Calculated properties

diamond cubic silicon, substitutional F atom (F_{Si}); r2SCAN with HSE06 band edges; trap level Et − Ev (+1/0): 0.48 eV; donor ionization energy (+1/0): 0.66 eV; acceptor ionization energy (0/−1): 1.01 eV; trap depth Ec − Et (0/−1): 0.13 eV
an adatom of Al on free-standing monolayer GaS; r2SCAN+rVV10+SOC (remark: such values missed their lab check); acceptor ionization energy (0/−1): 2.27 eV; trap depth Ec − Et (0/−1): 0.53 eV; CTL (0/-1) w.r.t. vacuum: -4.22 eV
wurtzite aluminum nitride (space group P6_3mc, No. 186), N–N defect pair (N_{i}–N_{i}), in its lowest form at each charge; r2SCAN (remark: not checked against measurements); trap level Et − Ev (+1/0): 1.90 eV; pressure dependence of the (+1/0) level above EV, d(ET − EV)/dP: -4 meV/GPa; rate of change with pressure of EC − ET for the (+1/0) level: 46 meV/GPa
3C-silicon carbide (space group F-43m, No. 216), Pt at an interstitial site (Pt_{i}); G0W0 from r2SCAN + r2SCAN relaxation energies (remark: a lower state may be missing; spin-orbit coupling matters here, and is left out; less sure for a partly filled d or f shell; not converged with the cell's size; not checked against measurements); trap level Et − Ev (+2/+1): 0.95 eV; trap level Et − Ev (+1/0): 1.34 eV